Relaxed structures from a DFT study of an NbOI2-type monolayer of TiOBr2

They can include metastable forms, forms that only their symmetry keeps from distorting, and reference structures, such as a clean host or a free molecule. Many lattices were held, and may come from another functional.

A free-standing sheet (4 Br, 2 O and 2 Ti atoms), loosely relaxed in r2SCAN+rVV10 with the lattice free:
8
Lattice="3.7618 0 0 0 7.2661 0 0 0 19" pbc="T T F"
Br 3.75 0 7.683
Br 3.75 3.633 7.683
Ti 0.207 1.817 9.5
O 1.896 1.818 9.5
Ti 0.207 5.449 9.5
O 1.896 5.448 9.5
Br 3.75 0 11.317
Br 3.75 3.633 11.317

A free-standing sheet (4 Br, 2 O and 2 Ti atoms), relaxed in r2SCAN+rVV10 with the lattice free:
8
Lattice="3.7541 0 0 0 7.272 0 0 0 18" pbc="T T F"
Br 3.744 0 7.182
Br 3.744 3.636 7.182
Ti 0.201 1.818 9
O 1.894 1.818 9
Ti 0.201 5.454 9
O 1.894 5.454 9
Br 3.744 0 10.818
Br 3.744 3.636 10.818

A free-standing sheet (4 Br, 2 O and 2 Ti atoms), relaxed in r2SCAN+rVV10:
8
Lattice="3.7541 0 0 0 7.272 0 0 0 18" pbc="T T F"
Br 0.049 0 7.175
Br 0.049 3.636 7.175
Ti 0.049 1.818 9
O 1.926 1.818 9
Ti 0.049 5.454 9
O 1.926 5.454 9
Br 0.049 0 10.825
Br 0.049 3.636 10.825

A free-standing sheet (4 Br, 2 O and 2 Ti atoms), relaxed in r2SCAN+rVV10:
8
Lattice="3.7541 0 0 0 7.272 0 0 0 18" pbc="T T F"
Br 3.744 0 7.188
Br 3.744 3.636 7.187
Ti 0.201 1.818 9.005
O 1.894 1.818 9.005
Ti 0.201 5.453 9.004
O 1.894 5.454 9.005
Br 3.744 0 10.823
Br 3.744 3.636 10.823

A free-standing sheet (4 Br, 2 O and 2 Ti atoms), relaxed in r2SCAN+rVV10:
8
Lattice="3.7541 0 0 0 7.272 0 0 0 18" pbc="T T F"
Br 0.049 0 7.181
Br 0.049 3.636 7.181
O 1.903 1.818 9
Ti 3.596 1.818 9
Ti 0.257 5.454 9
O 1.95 5.454 9
Br 0.049 0 10.819
Br 0.049 3.636 10.819

A free-standing sheet (4 Br, 2 O and 2 Ti atoms), relaxed in r2SCAN+rVV10 with the lattice free:
8
Lattice="3.6715 0 0 0 7.2948 0 0 0 18" pbc="T T F"
Br 0.048 0 7.173
Br 0.048 3.647 7.173
Ti 0.048 1.824 9
O 1.884 1.824 9
Ti 0.048 5.471 9
O 1.884 5.471 9
Br 0.048 0 10.827
Br 0.048 3.647 10.827

A free-standing sheet (4 Br, 2 O and 2 Ti atoms), relaxed in r2SCAN+rVV10 with the lattice free:
8
Lattice="3.7549 0 0 0 7.264 0 0 0 18" pbc="T T F"
Br 0.049 0 7.18
Br 0.049 3.632 7.18
O 1.903 1.816 9
Ti 3.595 1.816 9
Ti 0.258 5.448 9
O 1.951 5.448 9
Br 0.049 0 10.82
Br 0.049 3.632 10.82

A free-standing sheet (4 Br, 2 O and 2 Ti atoms), relaxed in r2SCAN+rVV10 while held at one point of the path of reversal:
8
Lattice="3.7541 0 0 0 7.272 0 0 0 18" pbc="T T F"
Br 0.049 0 7.186
Br 0.049 3.635 7.186
O 1.903 1.818 9.005
Ti 3.595 1.817 9.006
Ti 0.257 5.454 9.004
O 1.95 5.454 9.004
Br 0.049 0.001 10.824
Br 0.049 3.637 10.824

A free-standing sheet (8 Br, 4 O and 4 Ti atoms), relaxed in r2SCAN+rVV10:
16
Lattice="3.7541 0 0 0 14.544 0 0 0 18" pbc="T T F"
Br 3.743 0 7.183
Br 3.743 3.636 7.183
Br 3.743 7.272 7.183
Br 3.743 10.908 7.183
Ti 0.201 1.818 9
O 1.895 1.818 9
Ti 0.201 5.454 9
O 1.895 5.454 9
Ti 0.201 9.09 9
O 1.895 9.09 9
Ti 0.201 12.726 9
O 1.895 12.726 9
Br 3.743 0 10.817
Br 3.743 3.636 10.817
Br 3.743 7.272 10.817
Br 3.743 10.908 10.817

A free-standing sheet (4 Br, 2 O and 2 Ti atoms), relaxed in r2SCAN with the lattice free:
8
Lattice="3.7724 0 0 0 7.3151 0 0 0 18" pbc="T T F"
Br 3.761 0 7.187
Br 3.761 3.658 7.187
Ti 0.21 1.829 9
O 1.898 1.829 9
Ti 0.21 5.486 9
O 1.898 5.486 9
Br 3.761 0 10.813
Br 3.761 3.658 10.813

A free-standing sheet (4 Br, 2 O and 2 Ti atoms), relaxed in r2SCAN:
8
Lattice="3.7724 0 0 0 7.3151 0 0 0 18" pbc="T T F"
Br 0.05 0 7.179
Br 0.05 3.658 7.179
Ti 0.05 1.829 9
O 1.936 1.829 9
Ti 0.05 5.486 9
O 1.936 5.486 9
Br 0.05 0 10.821
Br 0.05 3.658 10.821

A free-standing sheet (4 Br, 2 O and 2 Ti atoms), relaxed in r2SCAN:
8
Lattice="3.7724 0 0 0 7.3151 0 0 0 18" pbc="T T F"
Br 3.761 0 7.192
Br 3.761 3.658 7.192
Ti 0.21 1.828 9.005
O 1.898 1.829 9.005
Ti 0.21 5.486 9.004
O 1.898 5.486 9.005
Br 3.761 0 10.818
Br 3.761 3.658 10.818

A free-standing sheet (4 Br, 2 O and 2 Ti atoms), relaxed in r2SCAN:
8
Lattice="3.7724 0 0 0 7.3151 0 0 0 18" pbc="T T F"
Br 0.05 0 7.185
Br 0.05 3.658 7.185
O 1.917 1.829 9
Ti 3.605 1.829 9
Ti 0.267 5.486 9
O 1.955 5.486 9
Br 0.05 0 10.815
Br 0.05 3.658 10.815

A free-standing sheet (4 Br, 2 O and 2 Ti atoms), relaxed in r2SCAN with the lattice free:
8
Lattice="3.6771 0 0 0 7.3424 0 0 0 18" pbc="T T F"
Br 0.048 0 7.177
Br 0.048 3.671 7.177
Ti 0.048 1.836 9
O 1.887 1.836 9
Ti 0.048 5.507 9
O 1.887 5.507 9
Br 0.048 0 10.823
Br 0.048 3.671 10.823

A free-standing sheet (4 Br, 2 O and 2 Ti atoms), relaxed in r2SCAN with the lattice free:
8
Lattice="3.7733 0 0 0 7.3069 0 0 0 18" pbc="T T F"
Br 0.05 0 7.184
Br 0.05 3.653 7.184
O 1.917 1.827 9
Ti 3.605 1.827 9
Ti 0.268 5.48 9
O 1.955 5.48 9
Br 0.05 0 10.816
Br 0.05 3.653 10.816

A free-standing sheet (4 Br, 2 O and 2 Ti atoms), relaxed in r2SCAN while held at one point of the path of reversal:
8
Lattice="3.7724 0 0 0 7.3151 0 0 0 18" pbc="T T F"
Br 0.05 0 7.19
Br 0.05 3.657 7.19
O 1.917 1.829 9.005
Ti 3.605 1.828 9.006
Ti 0.267 5.486 9.004
O 1.955 5.487 9.004
Br 0.05 0 10.82
Br 0.05 3.658 10.82

A free-standing sheet (8 Br, 4 O and 4 Ti atoms), relaxed in r2SCAN:
16
Lattice="3.7724 0 0 0 14.6303 0 0 0 18" pbc="T T F"
Br 0.049 0 7.187
Br 0.05 3.658 7.185
Br 0.05 7.315 7.187
Br 0.05 10.973 7.185
O 1.913 1.827 9
Ti 3.602 1.83 9
Ti 0.27 5.485 9
O 1.958 5.488 9
Ti 0.27 9.145 9
O 1.958 9.142 9
O 1.913 12.803 9
Ti 3.602 12.8 9
Br 0.049 0 10.813
Br 0.05 3.658 10.815
Br 0.05 7.315 10.813
Br 0.05 10.973 10.815

A free-standing sheet (8 Br, 4 O and 4 Ti atoms), relaxed in r2SCAN:
16
Lattice="3.7724 0 0 0 14.6303 0 0 0 18" pbc="T T F"
Br 3.761 0 7.187
Br 3.761 3.658 7.187
Br 3.761 7.315 7.187
Br 3.761 10.973 7.187
Ti 0.21 1.829 9
O 1.898 1.829 9
Ti 0.21 5.486 9
O 1.898 5.486 9
Ti 0.21 9.144 9
O 1.898 9.144 9
Ti 0.21 12.801 9
O 1.898 12.801 9
Br 3.761 0 10.813
Br 3.761 3.658 10.813
Br 3.761 7.315 10.813
Br 3.761 10.973 10.813

A free-standing sheet (4 Br, 2 O and 2 Ti atoms), relaxed in PBEsol with the lattice free:
8
Lattice="3.7478 0 0 0 7.2253 0 0 0 18" pbc="T T F"
Br 3.736 0 7.19
Br 3.736 3.613 7.19
Ti 0.197 1.806 9
O 1.898 1.806 9
Ti 0.197 5.419 9
O 1.898 5.419 9
Br 3.736 0 10.81
Br 3.736 3.613 10.81

A free-standing sheet (4 Br, 2 O and 2 Ti atoms), relaxed in PBEsol:
8
Lattice="3.7478 0 0 0 7.2253 0 0 0 18" pbc="T T F"
Br 0.049 0 7.182
Br 0.049 3.613 7.182
Ti 0.049 1.806 9
O 1.923 1.806 9
Ti 0.049 5.419 9
O 1.923 5.419 9
Br 0.049 0 10.818
Br 0.049 3.613 10.818

A free-standing sheet (4 Br, 2 O and 2 Ti atoms), relaxed in PBEsol:
8
Lattice="3.7478 0 0 0 7.2253 0 0 0 18" pbc="T T F"
Br 3.736 0.001 7.196
Br 3.736 3.613 7.195
Ti 0.197 1.805 9.006
O 1.898 1.807 9.005
Ti 0.197 5.418 9.004
O 1.898 5.419 9.004
Br 3.736 0 10.815
Br 3.736 3.613 10.815

A free-standing sheet (4 Br, 2 O and 2 Ti atoms), relaxed in PBEsol:
8
Lattice="3.7478 0 0 0 7.2253 0 0 0 18" pbc="T T F"
Br 0.049 0 7.188
Br 0.049 3.613 7.188
O 1.896 1.806 9
Ti 3.597 1.806 9
Ti 0.249 5.419 9
O 1.951 5.419 9
Br 0.049 0 10.812
Br 0.049 3.613 10.812

A free-standing sheet (4 Br, 2 O and 2 Ti atoms), relaxed in PBEsol with the lattice free:
8
Lattice="3.6716 0 0 0 7.2507 0 0 0 18" pbc="T T F"
Br 0.048 0 7.182
Br 0.048 3.625 7.182
Ti 0.048 1.813 9
O 1.884 1.813 9
Ti 0.048 5.438 9
O 1.884 5.438 9
Br 0.048 0 10.818
Br 0.048 3.625 10.818

A free-standing sheet (4 Br, 2 O and 2 Ti atoms), relaxed in PBEsol with the lattice free:
8
Lattice="3.7463 0 0 0 7.2193 0 0 0 18" pbc="T T F"
Br 0.049 0 7.187
Br 0.049 3.61 7.187
O 1.895 1.805 9
Ti 3.597 1.805 9
Ti 0.248 5.414 9
O 1.95 5.414 9
Br 0.049 0 10.813
Br 0.049 3.61 10.813

A free-standing sheet (4 Br, 2 O and 2 Ti atoms), relaxed in PBEsol while held at one point of the path of reversal:
8
Lattice="3.7478 0 0 0 7.2253 0 0 0 18" pbc="T T F"
Br 0.049 0.001 7.194
Br 0.05 3.612 7.193
O 1.896 1.806 9.006
Ti 3.597 1.805 9.007
Ti 0.249 5.418 9.003
O 1.951 5.419 9.004
Br 0.049 0 10.817
Br 0.049 3.614 10.817

A free-standing sheet (8 Br, 4 O and 4 Ti atoms), relaxed in PBEsol:
16
Lattice="3.7478 0 0 0 14.4505 0 0 0 18" pbc="T T F"
Br 0.053 0 7.19
Br 0.049 3.613 7.189
Br 0.045 7.225 7.19
Br 0.049 10.838 7.189
O 1.893 1.803 9
Ti 3.594 1.807 9
Ti 0.252 5.418 9
O 1.954 5.423 9
Ti 0.252 9.032 9
O 1.954 9.028 9
O 1.893 12.648 9
Ti 3.594 12.644 9
Br 0.053 0 10.81
Br 0.049 3.613 10.811
Br 0.045 7.225 10.81
Br 0.049 10.838 10.811

A free-standing sheet (8 Br, 4 O and 4 Ti atoms), relaxed in PBEsol:
16
Lattice="3.7478 0 0 0 14.4505 0 0 0 18" pbc="T T F"
Br 3.736 0 7.19
Br 3.736 3.613 7.19
Br 3.736 7.225 7.19
Br 3.736 10.838 7.19
Ti 0.197 1.806 9
O 1.898 1.806 9
Ti 0.197 5.419 9
O 1.898 5.419 9
Ti 0.197 9.032 9
O 1.898 9.031 9
Ti 0.197 12.644 9
O 1.898 12.644 9
Br 3.736 0 10.81
Br 3.736 3.613 10.81
Br 3.736 7.225 10.81
Br 3.736 10.838 10.81

A free-standing sheet (4 Br, 2 O and 2 Ti atoms), relaxed in LDA with the lattice free:
8
Lattice="3.6929 0 0 0 7.1309 0 0 0 18" pbc="T T F"
Br 3.687 0 7.199
Br 3.687 3.565 7.199
Ti 0.17 1.783 9
O 1.883 1.782 9
Ti 0.17 5.348 9
O 1.883 5.349 9
Br 3.687 0 10.801
Br 3.687 3.565 10.801

A free-standing sheet (4 Br, 2 O and 2 Ti atoms), relaxed in LDA:
8
Lattice="3.6929 0 0 0 7.1309 0 0 0 18" pbc="T T F"
Br 0.049 0 7.193
Br 0.049 3.565 7.193
Ti 0.049 1.783 9
O 1.895 1.783 9
Ti 0.049 5.348 9
O 1.895 5.348 9
Br 0.049 0 10.807
Br 0.049 3.565 10.807

A free-standing sheet (4 Br, 2 O and 2 Ti atoms), relaxed in LDA:
8
Lattice="3.6929 0 0 0 7.1309 0 0 0 18" pbc="T T F"
Br 3.687 0.001 7.204
Br 3.687 3.567 7.204
Ti 0.17 1.78 9.006
O 1.883 1.785 9.005
Ti 0.17 5.345 9.004
O 1.883 5.349 9.005
Br 3.687 0 10.805
Br 3.687 3.566 10.806

A free-standing sheet (4 Br, 2 O and 2 Ti atoms), relaxed in LDA:
8
Lattice="3.6929 0 0 0 7.1309 0 0 0 18" pbc="T T F"
Br 0.049 0 7.197
Br 0.049 3.565 7.197
O 1.861 1.783 9
Ti 3.575 1.783 9
Ti 0.215 5.348 9
O 1.929 5.348 9
Br 0.049 0 10.803
Br 0.049 3.565 10.803

A free-standing sheet (4 Br, 2 O and 2 Ti atoms), relaxed in LDA with the lattice free:
8
Lattice="3.6466 0 0 0 7.1483 0 0 0 18" pbc="T T F"
Br 0.048 0 7.193
Br 0.048 3.574 7.193
Ti 0.048 1.787 9
O 1.871 1.787 9
Ti 0.048 5.361 9
O 1.871 5.361 9
Br 0.048 0 10.807
Br 0.048 3.574 10.807

A free-standing sheet (4 Br, 2 O and 2 Ti atoms), relaxed in LDA with the lattice free:
8
Lattice="3.6904 0 0 0 7.1252 0 0 0 18" pbc="T T F"
Br 0.049 0 7.197
Br 0.049 3.563 7.196
O 1.86 1.781 9
Ti 3.575 1.781 9
Ti 0.213 5.344 9
O 1.928 5.344 9
Br 0.049 0 10.803
Br 0.049 3.563 10.804

A free-standing sheet (4 Br, 2 O and 2 Ti atoms), relaxed in LDA while held at one point of the path of reversal:
8
Lattice="3.6929 0 0 0 7.1309 0 0 0 18" pbc="T T F"
Br 0.048 0.003 7.203
Br 0.049 3.565 7.203
O 1.861 1.785 9.006
Ti 3.575 1.778 9.008
Ti 0.215 5.343 9.002
O 1.93 5.35 9.002
Br 0.047 -0.001 10.807
Br 0.049 3.568 10.807

A free-standing sheet (8 Br, 4 O and 4 Ti atoms), relaxed in LDA:
16
Lattice="3.6929 0 0 0 14.2618 0 0 0 18" pbc="T T F"
Br 0.052 0 7.199
Br 0.049 3.565 7.198
Br 0.045 7.131 7.199
Br 0.049 10.696 7.198
O 1.858 1.779 9
Ti 3.573 1.783 9
Ti 0.218 5.348 9
O 1.932 5.352 9
Ti 0.218 8.914 9
O 1.932 8.91 9
O 1.858 12.482 9
Ti 3.573 12.479 9
Br 0.052 0 10.801
Br 0.049 3.565 10.802
Br 0.045 7.131 10.801
Br 0.049 10.696 10.802

A free-standing sheet (8 Br, 4 O and 4 Ti atoms), relaxed in LDA:
16
Lattice="3.6929 0 0 0 14.2618 0 0 0 18" pbc="T T F"
Br 3.687 0 7.199
Br 3.687 3.565 7.199
Br 3.687 7.131 7.199
Br 3.687 10.696 7.199
Ti 0.169 1.783 9
O 1.883 1.783 9
Ti 0.169 5.348 9
O 1.883 5.348 9
Ti 0.169 8.914 9
O 1.883 8.914 9
Ti 0.169 12.479 9
O 1.883 12.479 9
Br 3.687 0 10.801
Br 3.687 3.565 10.801
Br 3.687 7.131 10.801
Br 3.687 10.696 10.801

A free-standing sheet (8 Br, 4 O and 4 Ti atoms), loosely relaxed in r2SCAN+rVV10:
16
Lattice="3.7541 0 0 0 14.544 0 0 0 18" pbc="T T F"
Br 0.078 3.587 7.183
Br 0.078 7.223 7.181
Br 0.078 10.858 7.181
Br 0.078 14.494 7.183
O 1.924 1.768 9
Ti 3.618 1.769 9
O 1.927 5.402 9
Ti 3.621 5.407 9
Ti 0.287 9.041 8.999
O 1.981 9.04 8.999
O 1.928 12.677 9
Ti 3.621 12.675 9
Br 0.077 3.588 10.817
Br 0.077 7.224 10.819
Br 0.078 10.858 10.819
Br 0.078 14.494 10.817
